Simulation summary

IrGe4 in P3121, Zr substituting for Ir, 1 in 6 by DFT (PBEsol) -> density of states within about 0.4 eV of the Fermi level 0.335 states/eV per atom